First-principles data

Task: estimate the ωB97M-V//ωB97X-D3(BJ) result for gaseous CoCp(CO)(N2) (name: carbonyl(cyclopentadienyl)(dinitrogen)cobalt) (remark: the double hybrid and the other functionals disagree; a ground state's spin is unsure).
Answer: vertical IE 6.85 eV

Task: estimate the DD-PBE0 on r2SCAN geometries result for an extra Ga atom in amorphous SiOₓ with x = 1.5 (charge state q = 0, lowest-energy site per supercell, averaged over supercells) (remark: not checked against measurements; the glass is a bond-switching model; the glass settled further in some cells).
Answer: incorporation energy relative to an isolated Ga atom -0.39 eV

Q: What does DFT-HSE06 give for substitutional Li in Si?
A: The r_min(Li–Si), charge state q = -2 is 2.33 Å and the Δr(Li) from the lattice site, q = -2 is 0.33 Å.

Task: estimate the rev-vdW-DF2 result for the surface reaction BHCl2_ads → BCl2_ads + H_ads on single-crystal Cu(111) (remark: this method missed its lab check).
Answer: intrinsic activation energy of the surface step, from the adsorbed reactant 0.57 eV and transition-state energy referenced to the vapour-phase reactant -0.10 eV

Q: What does DFT-PBEsol give for Ti-vacancy-assisted migration of Ti-site Cr in C54-TiSi2 (path: the lowest for long-range travel along one line) (remark: a rival form or path lies close; not checked against measurements)?
A: The activation energy for migration under hydrostatic strain, volume change -1.5% is 4.130 eV, the activation energy for migration under hydrostatic strain, volume change +1.5% is 3.892 eV, the activation energy for migration under -2% biaxial strain in the (001) plane is 4.207 eV, the activation energy for migration under +2% biaxial strain in the (001) plane is 3.730 eV, the migration energy at -1% strain under uniaxial stress along [100] is 4.058 eV and the migration energy at +1% strain under uniaxial stress along [100] is 3.957 eV.

Q: What does ωB97M-V//ωB97X-D3(BJ) give for the gas-phase ion-pair formation e⁻ + HfCp2(OMe) → HfCp2⁺ + OCH3⁻ + e⁻ (remark: not checked against measurements)?
A: The thermochemical threshold Eth(0 K) is 8.83 eV.

Task: estimate the harmonic transition-state theory on RPBE//rev-vdW-DF2 result for HCO(a) → CH(a) + O(a) on the Si-terminated (112) face of the tetragonal polymorph of MoSi2.
Answer: log10 of the rate constant of the forward reaction in s⁻¹ at 200 °C 5.1, log10 of the rate constant of the forward reaction in s⁻¹ at 300 °C 6.6 and log10 of the rate constant of the forward reaction in s⁻¹ at 400 °C 7.6

Task: estimate the HSE06-D3//r2SCAN+rVV10 result for trimethylchlorosilane adsorbed on clean Cu2O(111) (molecularly adsorbed at 0.81 per nm²) (remark: not checked against measurements; at best metastable, as a reacted form is lower in r2SCAN+rVV10).
Answer: electronic adsorption energy ΔE_ads, exothermic negative -1.26 eV